* Ge2Ni2Np in #123, under uniaxial strain of +1.5% in the [001] direction: PBEsol+SOC maximum atom-resolved spin moment 3.166 μ_B, maximum absolute m_orb over all atomic sites 3.146 μ_B
* Cr5Ir in P4/mmm: DFT-LDA (remark: doubtful: the smearing may have much effect on the result) maximum atom-resolved spin moment 0.000 μ_B
* CoCrO6Y2 in #148: HSEsol maximum atom-resolved spin moment 2.509 μ_B
* CrKO8S2 in #147: WC maximum atom-resolved spin moment 2.657 μ_B, magnetocrystalline anisotropy energy E_MCA (positive favors an easy axis) 0.001 meV/atom, magneto-crystalline anisotropy energy (MAE) per volume (positive values favour an easy axis) 0.012 MJ/m³, orbital part of the moment on the most strongly magnetic element -0.044 μ_B
* MnS4SiTl2 in #121: r2SCAN meta-GGA maximum atom-resolved spin moment 4.385 μ_B
* As2CsO7V in #5, +1.5% equibiaxial strain in (010): HSE06 hybrid DFT maximum atom-resolved spin moment 1.875 μ_B
* Br4MnRb2 in #139, in the Rb2MnCl4 lattice: rSCAN maximum atom-resolved spin moment 4.380 μ_B
* O7V2Y2 in #227: HSE06 hybrid DFT maximum atom-resolved spin moment 0.999 μ_B
* Mn2Fe3Pd2 in I4mm, on the lattice of Mn2Fe3Ni2: DFT (PBEsol) maximum atom-resolved spin moment 1.851 μ_B
* Eu3HgSTe3 in R3m: HSEsol maximum atom-resolved spin moment 6.959 μ_B
* W3VSe8 in P-6m2, +1.6% biaxial strain in the (10-10) plane: MS0 maximum atom-resolved spin moment 1.140 μ_B
* Mo3O8Ta in #148, in the TaRu3O8 lattice: r2SCAN meta-GGA (remark: doubtful: the result may have an error that comes from the set-up or the analysis) maximum atom-resolved spin moment 1.490 μ_B
* LaO6V2 in #12, +3% equibiaxial strain in (010): HSE06 hybrid DFT maximum atom-resolved spin moment 0.576 μ_B
* F4MnZn in #18: r2SCAN meta-GGA maximum atom-resolved spin moment 4.412 μ_B, total energy with respect to the Pnc2-ordered phase 1.675 meV/atom
* NaCrHfTe4 in Cm, spins alternating (001) planes: r2SCAN meta-GGA maximum atom-resolved spin moment 3.311 μ_B, energy difference ΔE relative to the ferromagnetically initialised solution -9.87 meV per Cr atom
* RhCoPtAl in Pmmm, spins 120° spiral: DFT (PBEsol) maximum atom-resolved spin moment 1.231 μ_B, relative energy vs. the run started with all spins parallel -14.26 meV per Co atom, D(E) averaged from about 0.4 eV below to about 0.4 eV above E_F 1.213 states/eV per atom